We ran G0W0@ωB97X-D3(BJ)//ωB97X-D3(BJ) on gaseous LaCl3(NMe3) (name: trichloro(trimethylamine)lanthanum) (remark: not checked against measurements) and found that its binding energy of occupied level 7, counted from the highest, with levels of like energy grouped is 14.3 eV, its binding energy of occupied level 8, counted from the highest, with levels of like energy grouped is 14.6 eV, its binding energy of occupied level 9, counted from the highest, with levels of like energy grouped is 15.4 eV, its binding energy of occupied level 10, counted from the highest, with levels of like energy grouped is 17.3 eV, its binding energy of occupied level 11, counted from the highest, with levels of like energy grouped is 17.6 eV and its binding energy of occupied level 12, counted from the highest, with levels of like energy grouped is 21.1 eV.
When gaseous LaF2 (name: lanthanum difluoride) is calculated with G0W0@ωB97X-D3(BJ)//ωB97X-D3(BJ) (remark: not checked against measurements), the binding energy of occupied level 7, counted from the highest, with levels of like energy grouped is 26.6 eV and the binding energy of occupied level 8, counted from the highest, with levels of like energy grouped is 34.6 eV.
When gaseous CrO2F (name: fluorodioxochromium) is calculated with G0W0@ωB97X-D3(BJ)//ωB97X-D3(BJ) (remark: not checked against measurements), the binding energy of occupied level 7, counted from the highest, with levels of like energy grouped is 14.9 eV, the binding energy of occupied level 8, counted from the highest, with levels of like energy grouped is 14.9 eV, the binding energy of occupied level 9, counted from the highest, with levels of like energy grouped is 15.4 eV, the binding energy of occupied level 10, counted from the highest, with levels of like energy grouped is 15.6 eV, the binding energy of occupied level 11, counted from the highest, with levels of like energy grouped is 15.7 eV and the binding energy of occupied level 12, counted from the highest, with levels of like energy grouped is 16.3 eV.
We ran G0W0@ωB97X-D3(BJ)//ωB97X-D3(BJ) on gaseous Se(OH)(OiPr) (name: hydroxo(isopropoxo)selenium) and found that its binding energy of occupied level 7, counted from the highest, with levels of like energy grouped is 13.9 eV, its binding energy of occupied level 8, counted from the highest, with levels of like energy grouped is 13.9 eV, its binding energy of occupied level 9, counted from the highest, with levels of like energy grouped is 15.2 eV, its binding energy of occupied level 10, counted from the highest, with levels of like energy grouped is 15.5 eV, its binding energy of occupied level 11, counted from the highest, with levels of like energy grouped is 16.2 eV and its binding energy of occupied level 12, counted from the highest, with levels of like energy grouped is 17.2 eV.
We ran G0W0@ωB97X-D3(BJ)//ωB97X-D3(BJ) on gaseous Sc(OMe) (name: methoxoscandium) (remark: not checked against measurements) and found that its binding energy of occupied level 7, counted from the highest, with levels of like energy grouped is 39.4 eV.
We ran G0W0@ωB97X-D3(BJ)//ωB97X-D3(BJ) on gaseous AuCl3 (name: gold trichloride) (remark: not checked against measurements) and found that its binding energy of occupied level 7, counted from the highest, with levels of like energy grouped is 15.1 eV, its binding energy of occupied level 8, counted from the highest, with levels of like energy grouped is 15.7 eV, its binding energy of occupied level 9, counted from the highest, with levels of like energy grouped is 16.1 eV, its binding energy of occupied level 10, counted from the highest, with levels of like energy grouped is 16.1 eV, its binding energy of occupied level 11, counted from the highest, with levels of like energy grouped is 25.0 eV and its binding energy of occupied level 12, counted from the highest, with levels of like energy grouped is 26.1 eV.
When gaseous SeH(iPr) (name: hydrido(isopropyl)selenium) is calculated with G0W0@ωB97X-D3(BJ)//ωB97X-D3(BJ), the binding energy of occupied level 7, counted from the highest, with levels of like energy grouped is 14.7 eV, the binding energy of occupied level 8, counted from the highest, with levels of like energy grouped is 15.4 eV, the binding energy of occupied level 9, counted from the highest, with levels of like energy grouped is 16.1 eV and the binding energy of occupied level 10, counted from the highest, with levels of like energy grouped is 19.2 eV.
When gaseous Sb(SiH3)2 (name: bis(silyl)antimony) is calculated with G0W0@ωB97X-D3(BJ)//ωB97X-D3(BJ) (remark: not checked against measurements), the binding energy of occupied level 7, counted from the highest, with levels of like energy grouped is 12.9 eV, the binding energy of occupied level 8, counted from the highest, with levels of like energy grouped is 15.6 eV, the binding energy of occupied level 9, counted from the highest, with levels of like energy grouped is 16.2 eV, the binding energy of occupied level 10, counted from the highest, with levels of like energy grouped is 17.7 eV, the binding energy of occupied level 11, counted from the highest, with levels of like energy grouped is 18.8 eV and the binding energy of occupied level 12, counted from the highest, with levels of like energy grouped is 19.0 eV.
We ran G0W0@ωB97X-D3(BJ)//ωB97X-D3(BJ) on gaseous Ge(hmds) (name: (bis(trimethylsilyl)amido)germanium) (remark: not checked against measurements) and found that its binding energy of occupied level 7, counted from the highest, with levels of like energy grouped is 11.4 eV, its binding energy of occupied level 8, counted from the highest, with levels of like energy grouped is 11.6 eV, its binding energy of occupied level 9, counted from the highest, with levels of like energy grouped is 11.9 eV, its binding energy of occupied level 10, counted from the highest, with levels of like energy grouped is 13.5 eV, its binding energy of occupied level 11, counted from the highest, with levels of like energy grouped is 13.8 eV and its binding energy of occupied level 12, counted from the highest, with levels of like energy grouped is 14.2 eV.
When gaseous MoHCl (name: chlorohydridomolybdenum) is calculated with G0W0@ωB97X-D3(BJ)//ωB97X-D3(BJ) (remark: not checked against measurements), the binding energy of occupied level 7, counted from the highest, with levels of like energy grouped is 11.4 eV, the binding energy of occupied level 8, counted from the highest, with levels of like energy grouped is 12.0 eV, the binding energy of occupied level 9, counted from the highest, with levels of like energy grouped is 12.4 eV, the binding energy of occupied level 10, counted from the highest, with levels of like energy grouped is 12.7 eV and the binding energy of occupied level 11, counted from the highest, with levels of like energy grouped is 23.9 eV.
We ran G0W0@ωB97X-D3(BJ)//ωB97X-D3(BJ) on gaseous SeMe2 (name: dimethylselenium) (remark: not checked against measurements) and found that its binding energy of occupied level 7, counted from the highest, with levels of like energy grouped is 22.8 eV and its binding energy of occupied level 8, counted from the highest, with levels of like energy grouped is 24.4 eV.
We ran G0W0@ωB97X-D3(BJ)//ωB97X-D3(BJ) on gaseous Si(NMe2)(OMe) (name: (dimethylamido)(methoxo)silicon) and found that its binding energy of occupied level 7, counted from the highest, with levels of like energy grouped is 14.8 eV, its binding energy of occupied level 8, counted from the highest, with levels of like energy grouped is 15.6 eV, its binding energy of occupied level 9, counted from the highest, with levels of like energy grouped is 15.7 eV, its binding energy of occupied level 10, counted from the highest, with levels of like energy grouped is 15.7 eV, its binding energy of occupied level 11, counted from the highest, with levels of like energy grouped is 16.2 eV and its binding energy of occupied level 12, counted from the highest, with levels of like energy grouped is 17.4 eV.
We ran G0W0@ωB97X-D3(BJ)//ωB97X-D3(BJ) on gaseous WCl5(C2H4) (name: pentachloro(ethylene)tungsten) (remark: not checked against measurements) and found that its binding energy of occupied level 7, counted from the highest, with levels of like energy grouped is 13.2 eV, its binding energy of occupied level 8, counted from the highest, with levels of like energy grouped is 13.2 eV, its binding energy of occupied level 9, counted from the highest, with levels of like energy grouped is 13.6 eV, its binding energy of occupied level 10, counted from the highest, with levels of like energy grouped is 13.8 eV, its binding energy of occupied level 11, counted from the highest, with levels of like energy grouped is 14.0 eV and its binding energy of occupied level 12, counted from the highest, with levels of like energy grouped is 14.3 eV.
When gaseous TiCp(NH2) (name: amido(cyclopentadienyl)titanium) is calculated with G0W0@ωB97X-D3(BJ)//ωB97X-D3(BJ) (remark: not checked against measurements), the binding energy of occupied level 7, counted from the highest, with levels of like energy grouped is 13.2 eV, the binding energy of occupied level 8, counted from the highest, with levels of like energy grouped is 13.4 eV, the binding energy of occupied level 9, counted from the highest, with levels of like energy grouped is 13.8 eV, the binding energy of occupied level 10, counted from the highest, with levels of like energy grouped is 15.2 eV, the binding energy of occupied level 11, counted from the highest, with levels of like energy grouped is 17.6 eV and the binding energy of occupied level 12, counted from the highest, with levels of like energy grouped is 18.0 eV.
When gaseous Ga(OH)2 (name: dihydroxogallium) is calculated with G0W0@ωB97X-D3(BJ)//ωB97X-D3(BJ) (remark: not checked against measurements), the binding energy of occupied level 7, counted from the highest, with levels of like energy grouped is 15.8 eV, the binding energy of occupied level 8, counted from the highest, with levels of like energy grouped is 17.4 eV, the binding energy of occupied level 9, counted from the highest, with levels of like energy grouped is 26.8 eV and the binding energy of occupied level 10, counted from the highest, with levels of like energy grouped is 30.6 eV.
When gaseous Ti(OMe)4 (name: tetramethoxotitanium) is calculated with G0W0@ωB97X-D3(BJ)//ωB97X-D3(BJ) (remark: not checked against measurements), the binding energy of occupied level 7, counted from the highest, with levels of like energy grouped is 15.6 eV, the binding energy of occupied level 8, counted from the highest, with levels of like energy grouped is 21.8 eV and the binding energy of occupied level 9, counted from the highest, with levels of like energy grouped is 30.0 eV.
We ran G0W0@ωB97X-D3(BJ)//ωB97X-D3(BJ) on gaseous GeF2(NH2)2 (name: diaminodifluorogermane) and found that its binding energy of occupied level 7, counted from the highest, with levels of like energy grouped is 16.1 eV, its binding energy of occupied level 8, counted from the highest, with levels of like energy grouped is 16.1 eV, its binding energy of occupied level 9, counted from the highest, with levels of like energy grouped is 17.7 eV and its binding energy of occupied level 10, counted from the highest, with levels of like energy grouped is 19.4 eV.
When gaseous SiHEt3 (name: triethylsilane) is calculated with G0W0@ωB97X-D3(BJ)//ωB97X-D3(BJ), the binding energy of occupied level 7, counted from the highest, with levels of like energy grouped is 13.8 eV, the binding energy of occupied level 8, counted from the highest, with levels of like energy grouped is 14.5 eV, the binding energy of occupied level 9, counted from the highest, with levels of like energy grouped is 15.0 eV, the binding energy of occupied level 10, counted from the highest, with levels of like energy grouped is 15.6 eV and the binding energy of occupied level 11, counted from the highest, with levels of like energy grouped is 16.4 eV.
We ran G0W0@ωB97X-D3(BJ)//ωB97X-D3(BJ) on gaseous TiMeF (name: fluoro(methyl)titanium) (remark: not checked against measurements) and found that its binding energy of occupied level 7, counted from the highest, with levels of like energy grouped is 14.0 eV, its binding energy of occupied level 8, counted from the highest, with levels of like energy grouped is 14.5 eV, its binding energy of occupied level 9, counted from the highest, with levels of like energy grouped is 21.4 eV and its binding energy of occupied level 10, counted from the highest, with levels of like energy grouped is 34.6 eV.
We ran G0W0@ωB97X-D3(BJ)//ωB97X-D3(BJ) on gaseous ZrI2 (name: zirconium diiodide) (remark: not checked against measurements) and found that its binding energy of occupied level 7, counted from the highest, with levels of like energy grouped is 20.6 eV, its binding energy of occupied level 8, counted from the highest, with levels of like energy grouped is 36.9 eV and its binding energy of occupied level 9, counted from the highest, with levels of like energy grouped is 38.1 eV.
When gaseous CFBr2I (name: dibromofluoroiodomethane) is calculated with G0W0@ωB97X-D3(BJ)//ωB97X-D3(BJ), the binding energy of occupied level 7, counted from the highest, with levels of like energy grouped is 13.5 eV, the binding energy of occupied level 8, counted from the highest, with levels of like energy grouped is 13.7 eV, the binding energy of occupied level 9, counted from the highest, with levels of like energy grouped is 17.4 eV and the binding energy of occupied level 10, counted from the highest, with levels of like energy grouped is 17.7 eV.
We ran G0W0@ωB97X-D3(BJ)//ωB97X-D3(BJ) on gaseous SiMeF2 (name: difluoro(methyl)silicon) (remark: not checked against measurements) and found that its binding energy of occupied level 7, counted from the highest, with levels of like energy grouped is 15.8 eV, its binding energy of occupied level 8, counted from the highest, with levels of like energy grouped is 16.5 eV, its binding energy of occupied level 9, counted from the highest, with levels of like energy grouped is 16.7 eV, its binding energy of occupied level 10, counted from the highest, with levels of like energy grouped is 17.5 eV, its binding energy of occupied level 11, counted from the highest, with levels of like energy grouped is 19.2 eV and its binding energy of occupied level 12, counted from the highest, with levels of like energy grouped is 23.5 eV.
When gaseous Zn(EtCp) (name: (ethylcyclopentadienyl)zinc) is calculated with G0W0@ωB97X-D3(BJ)//ωB97X-D3(BJ) (remark: not checked against measurements), the binding energy of occupied level 7, counted from the highest, with levels of like energy grouped is 13.4 eV, the binding energy of occupied level 8, counted from the highest, with levels of like energy grouped is 13.6 eV, the binding energy of occupied level 9, counted from the highest, with levels of like energy grouped is 13.9 eV, the binding energy of occupied level 10, counted from the highest, with levels of like energy grouped is 14.5 eV, the binding energy of occupied level 11, counted from the highest, with levels of like energy grouped is 15.4 eV and the binding energy of occupied level 12, counted from the highest, with levels of like energy grouped is 16.2 eV.
We ran G0W0@ωB97X-D3(BJ)//ωB97X-D3(BJ) on gaseous W(CO)5(CNMe) (name: pentacarbonyl(methyl isocyanide)tungsten) (remark: not checked against measurements) and found that its binding energy of occupied level 7, counted from the highest, with levels of like energy grouped is 14.9 eV, its binding energy of occupied level 8, counted from the highest, with levels of like energy grouped is 15.3 eV, its binding energy of occupied level 9, counted from the highest, with levels of like energy grouped is 15.6 eV, its binding energy of occupied level 10, counted from the highest, with levels of like energy grouped is 16.3 eV, its binding energy of occupied level 11, counted from the highest, with levels of like energy grouped is 16.9 eV and its binding energy of occupied level 12, counted from the highest, with levels of like energy grouped is 18.3 eV.